[r²SCAN+rVV10] BaPd₂InAl(100) surface (P4/nmm, No. 129), thickness t = 9.1 Å: D(E) averaged from about 0.2 eV below to about 0.2 eV above EF = 0.593 states/eV per atom
[PBEsol] ScZr₅Zn₄(110) surface (P4/mmm, No. 123), thickness t = 9.2 Å: D(E) averaged from about 0.2 eV below to about 0.2 eV above EF = 1.089 states/eV per atom
[PBEsol] CoPt₂Ni, thin (100)-oriented layer, approximately 9 Å in thickness, {110}-oriented in the parent tetragonal frame, ruthenium in place of the outermost platinum: D(E) averaged from about 0.2 eV below to about 0.2 eV above EF = 1.531 states/eV per atom, spin polarisation of the electronic states near the Fermi level = -20.73 %, max. atomic spin moment ms = 1.940 Bohr magnetons
[HSE06] RhNiCuZn (F-43m), (110) surface, 4.1 Å film: D(E) averaged from about 0.2 eV below to about 0.2 eV above EF = 0.296 states/eV per atom, spin polarisation of the electronic states near the Fermi level = -3.17 %, max. atomic spin moment ms = 0.998 Bohr magnetons
[r²SCAN+SOC] CsCl-type ThSe(110) surface, thickness t = 15.3 Å: D(E) averaged from about 0.2 eV below to about 0.2 eV above EF = 0.859 states/eV per atom
[r²SCAN+SOC] CaScSe2 (R-3m), (10-10) surface, 5.7 Å film: D(E) averaged from about 0.2 eV below to about 0.2 eV above EF = 0.832 states/eV per atom
[SOGGA] Fe₆ZrGe₄(0001) surface (R3̄m, No. 166), thickness t = 13.1 Å (remark: not the ground state): D(E) averaged from about 0.2 eV below to about 0.2 eV above EF = 1.011 states/eV per atom, spin polarisation of the electronic states near the Fermi level = -11.32 %, max. atomic spin moment ms = 2.433 Bohr magnetons
[PBEsol] TiFeSi(010) surface (Pnma, No. 62), thickness t = 5.8 Å: D(E) averaged from about 0.2 eV below to about 0.2 eV above EF = 0.939 states/eV per atom
[r²SCAN+D3(BJ)-ATM] VTlF2 (R-3m), (11-20) surface, 9.8 Å film: D(E) averaged from about 0.2 eV below to about 0.2 eV above EF = 0.175 states/eV per atom, spin polarisation of the electronic states near the Fermi level = 28.26 %, max. atomic spin moment ms = 2.430 Bohr magnetons
[PBEsol] LaPtGeSi (P21/m) (remark: doubtful: it relaxed to a cell whose proportions differ from the given one's by over 8%): D(E) averaged from about 0.2 eV below to about 0.2 eV above EF = 0.360 states/eV per atom, arithmetic mean of the Voigt and Reuss shear moduli = 57.33 GPa, Hill Young's modulus EH = 148.1 GPa, Poisson's ratio νH in the Hill approximation = 0.291, aggregate compressional wave velocity VP = 4.628 km s⁻¹, speed of sound (shear waves, polycrystal) = 2.512 km s⁻¹
[r²SCAN+D3(BJ)-ATM] CaZn₄Al₂(101) surface (I4/mmm, No. 139), thickness t = 4.1 Å: D(E) averaged from about 0.2 eV below to about 0.2 eV above EF = 0.525 states/eV per atom
[HSE06] LiNbO3-type LiReO₃(112̄0) surface, thickness t = 5.1 Å: D(E) averaged from about 0.2 eV below to about 0.2 eV above EF = 0.231 states/eV per atom
[LDA] Mg₃PdAl₃Ge₂ (P6̄2m, No. 189): D(E) averaged from about 0.2 eV below to about 0.2 eV above EF = 0.195 states/eV per atom
[HSE12s] Sc₄RhPt₂Zn (R3̄m, No. 166): D(E) averaged from about 0.2 eV below to about 0.2 eV above EF = 0.391 states/eV per atom
[r²SCAN+D3(BJ)-ATM] LaO₃(100) surface (Cmcm, No. 63), thickness t = 10.1 Å: D(E) averaged from about 0.2 eV below to about 0.2 eV above EF = 0.186 states/eV per atom
[N12] HfTi₂Si₂(101) surface (P4/mbm, No. 127), thickness t = 10.5 Å: D(E) averaged from about 0.2 eV below to about 0.2 eV above EF = 0.920 states/eV per atom
[optB86b-vdW] NiPtBi₂(112̄0) surface (P3̄m1, No. 164), thickness t = 10.7 Å: D(E) averaged from about 0.2 eV below to about 0.2 eV above EF = 0.582 states/eV per atom
[vdW-DF3-opt1] Hf₂ZnC, thin (101̄0)-oriented layer, ~8 Å thick, indexed on the ordered crystal's axes: D(E) averaged from about 0.2 eV below to about 0.2 eV above EF = 0.698 states/eV per atom
[HISS] W2Cr, (101) film, about 12 Å thick ({310} on the underlying cubic axes), with Mo for the outermost W: D(E) averaged from about 0.2 eV below to about 0.2 eV above EF = 0.435 states/eV per atom
[r2SCAN] LiYbPb(112̄0) surface (P6̄m2, No. 187), thickness t = 9.7 Å (remark: doubtful): D(E) averaged from about 0.2 eV below to about 0.2 eV above EF = 4.848 states/eV per atom
[HSE06] ZrAuIn, thin (101̄0)-oriented layer, slab thickness of about 12 Å, indexed in the ordered cell, Au atoms nearest the surface replaced with Cu: D(E) averaged from about 0.2 eV below to about 0.2 eV above EF = 0.295 states/eV per atom, spin polarisation of the electronic states near the Fermi level = -4.87 %, max. atomic spin moment ms = 0.598 Bohr magnetons
[PBEsol] VCrFe₂(110) surface (F4̄3m, No. 216), thickness t = 4.0 Å: D(E) averaged from about 0.2 eV below to about 0.2 eV above EF = 1.247 states/eV per atom, spin polarisation of the electronic states near the Fermi level = 1.60 %, max. atomic spin moment ms = 1.709 Bohr magnetons
[HSE06] Hf₂ZrCo₃(110) surface (P4/mmm, No. 123), thickness t = 6.6 Å: D(E) averaged from about 0.2 eV below to about 0.2 eV above EF = 0.529 states/eV per atom, spin polarisation of the electronic states near the Fermi level = -12.82 %, max. atomic spin moment ms = 1.661 Bohr magnetons
[PBEsol] CoNiAs(101̄0) surface (P6̄2m, No. 189), thickness t = 10.4 Å: D(E) averaged from about 0.2 eV below to about 0.2 eV above EF = 0.944 states/eV per atom
[rev-vdW-DF2] Pd4Ge (Cmmm): D(E) averaged from about 0.2 eV below to about 0.2 eV above EF = 0.459 states/eV per atom
[PBEsol] Mn₂Rh₃Ge (P3̄m1, No. 164): D(E) averaged from about 0.2 eV below to about 0.2 eV above EF = 0.307 states/eV per atom, spin polarisation of the electronic states near the Fermi level = 60.04 %, arithmetic mean of the Voigt and Reuss shear moduli = 95.83 GPa, Hill Young's modulus EH = 250.7 GPa, C11 = 362.0 GPa, C12 = 159.0 GPa
[optB88-vdW] Ru₂Si, thin (010)-oriented layer, approximately 8 Å thick: D(E) averaged from about 0.2 eV below to about 0.2 eV above EF = 0.770 states/eV per atom
[PBEsol+SOC] RuNi2Cu (P-6m2), (11-20) surface, 3.8 Å film: D(E) averaged from about 0.2 eV below to about 0.2 eV above EF = 1.528 states/eV per atom, max. atomic spin moment ms = 0.454 Bohr magnetons, largest single-atom μ_orb (magnitude) = 0.063 Bohr magnetons
[r2SCAN] Ti₂Al, thin (010)-oriented layer, around 9 angstroms thick, outermost aluminum swapped out for cadmium: D(E) averaged from about 0.2 eV below to about 0.2 eV above EF = 0.838 states/eV per atom, spin polarisation of the electronic states near the Fermi level = 7.98 %, max. atomic spin moment ms = 0.999 Bohr magnetons
[r2SCAN] ZrNb₂CN₂(101̄0) surface (P3̄m1, No. 164), thickness t = 10.9 Å: D(E) averaged from about 0.2 eV below to about 0.2 eV above EF = 0.328 states/eV per atom
[PBEsol] AlTiSiN(112̄0) surface (P6₃mc, No. 186), thickness t = 4.2 Å (remark: doubtful: the cells may differ in a second way, such as a distortion that only some of them made, so their differences needn't come from the stated change): D(E) averaged from about 0.2 eV below to about 0.2 eV above EF = 0.654 states/eV per atom
[r2SCAN] Ba₂RhNi₂(112̄0) surface (R3̄m, No. 166), thickness t = 6.3 Å: D(E) averaged from about 0.2 eV below to about 0.2 eV above EF = 1.167 states/eV per atom